[DFT (r2SCAN)] InRhRuTi(110) in F-43m, film thickness 8.8 Å: surface energy per unit area = 2.02 J/m²
[DFT (r2SCAN)] Al2ZnAu8(001) in P-1, film thickness 6.6 Å (remark: doubtful: it includes the strain energy of another functional's geometry): surface energy per unit area = 0.82 J/m²
[DFT (r2SCAN)] Ti3VC3N(11-20) in R3m, film thickness 7.5 Å: surface energy per unit area = 3.47 J/m²
[optB88-vdW] ordered Sc0.75Ga0.25N(010) in C2/m, film thickness 7.8 Å (remark: doubtful: it includes the strain energy of another functional's geometry): surface energy per unit area = 2.88 J/m²
[hybrid DFT (HSE06)] PtNb2(101) in I4/mcm, film thickness 10.0 Å (remark: doubtful: it includes the strain energy of another functional's geometry): surface energy per unit area = 2.59 J/m²
[DFT (PBEsol)] In3Pd4Mg2(11-20) in P-3m1, film thickness 6.8 Å: surface energy per unit area = 0.99 J/m²
[DFT (PBEsol)] TlKO2(11-20) in R-3m, film thickness 6.9 Å: surface energy per unit area = 0.62 J/m²
[EAM (force field)] Ni4PtCo2(100) in Imm2, film thickness 5.1 Å: surface energy per unit area = 2.33 J/m²
[DFT-LDA] Li6NCl3(11-20) in P-3m1, film thickness 7.2 Å (remark: doubtful: it includes the strain energy of another functional's geometry): surface energy per unit area = 0.55 J/m²
[SG4] Ni2MoTi3(110) in P4/mmm, film thickness 4.4 Å (remark: doubtful: it includes the strain energy of another functional's geometry): surface energy per unit area = 2.20 J/m²
[hybrid DFT (HSE06)] GaZn2Hf2(110) in Cmmm, film thickness 4.0 Å (remark: doubtful: it includes the strain energy of another functional's geometry): surface energy per unit area = 1.74 J/m²
[r²SCAN+rVV10+SOC] AgScTe2(11-20) in R3m, film thickness 4.2 Å (remark: doubtful: it includes the strain energy of another functional's geometry): surface energy per unit area = 0.42 J/m²